Crystal, Space group, Case, Theory, Remark, Result
orthorhombic Ga₂AlSb₃, Imm2, "(010) surface, t_film = 6.5 Å", GGA-PBEsol, -, mean distance to the nearest neighbour 2.649 Å; distance between the film's outermost nuclei 4.870 Å; shortest distance between two atoms 2.639 Å
ZrSi2-type hafnium disilicide, -, "(100) surface, t_film = 9.1 Å", GGA-PBEsol, -, mean distance to the nearest neighbour 2.523 Å; distance between the film's outermost nuclei 7.639 Å; shortest distance between two atoms 2.354 Å
triclinic GaAl₄AsSb₄, P1, "(010) surface, t_film = 4.3 Å", r²SCAN, -, mean distance to the nearest neighbour 2.530 Å; distance between the film's outermost nuclei 2.961 Å; shortest distance between two atoms 2.388 Å
hcp Pb, P63/mmc, "(0001) surface, 8.9 Å film", GGA-PBE, -, mean distance to the nearest neighbour 3.506 Å; distance between the film's outermost nuclei 5.882 Å; shortest distance between two atoms 3.506 Å
rhombohedral Sb2Se3, R-3m, "sheet, 2 layers", PBE+D3(BJ), -, mean distance to the nearest neighbour 2.829 Å; height between the outermost atoms 16.28 Å; mean spacing of the layers 9.412 Å
rhombohedral antimony, -, "(0001) surface, t_film = 14.7 Å", r²SCAN, -, mean distance to the nearest neighbour 2.929 Å; distance between the film's outermost nuclei 13.13 Å; shortest distance between two atoms 2.927 Å
monoclinic Co₃PdGe₄, C2/m, "(100) surface, t_film = 17.3 Å", GGA-PBE, -, mean distance to the nearest neighbour 2.411 Å; distance between the film's outermost nuclei 16.15 Å; shortest distance between two atoms 2.280 Å
MoPt, Pmma, "(001) surface, 9.8 Å film", LDA, -, mean distance to the nearest neighbour 2.677 Å; distance between the film's outermost nuclei 7.872 Å; shortest distance between two atoms 2.661 Å
tetragonal In₂PAs, I4̄2d, "(110) surface, t_film = 8.5 Å", GGA-PBEsol, -, mean distance to the nearest neighbour 2.548 Å; distance between the film's outermost nuclei 6.929 Å; shortest distance between two atoms 2.514 Å
TaPtS3Se, Pm, "sheet, 2 layers", PBE+D3(BJ), -, mean distance to the nearest neighbour 2.431 Å; height between the outermost atoms 9.041 Å; mean spacing of the layers 5.776 Å
cubic ScGaN₂, Fd3̄m, "(001) surface, t_film = 10.9 Å", GGA-PBEsol, -, mean distance to the nearest neighbour 2.132 Å; distance between the film's outermost nuclei 8.768 Å; shortest distance between two atoms 2.067 Å
rhombohedral In₃GaAlP₅, R3m, "(112̄0) surface, t_film = 8.1 Å", r²SCAN, -, mean distance to the nearest neighbour 2.412 Å; distance between the film's outermost nuclei 6.829 Å; shortest distance between two atoms 2.319 Å
tetragonal AgCu₂AuSn₂, I4mm, "(100) surface, t_film = 8.4 Å", GGA-PBE, -, mean distance to the nearest neighbour 2.671 Å; distance between the film's outermost nuclei 6.554 Å; shortest distance between two atoms 2.634 Å
PdPt2SeS5, -, sheet, GGA-PBEsol, -, mean distance to the nearest neighbour 2.384 Å; height between the outermost atoms 2.574 Å; lattice constant a 6.146 Å; lattice constant b 10.65 Å; mean distance from Pt to its 6 nearest neighbours 2.394 Å; mean distance from Pd to its 6 nearest neighbours 2.392 Å
B1 manganese monoxide, -, "(110) surface, t_film = 6.3 Å", GGA-PBE, not the ground state, mean distance to the nearest neighbour 2.081 Å; distance between the film's outermost nuclei 4.538 Å; shortest distance between two atoms 2.040 Å
hexagonal HgZnS₂, P6₃mc, "(101̄0) surface, t_film = 10.2 Å", r²SCAN, -, mean distance to the nearest neighbour 2.342 Å; distance between the film's outermost nuclei 10.03 Å; shortest distance between two atoms 2.187 Å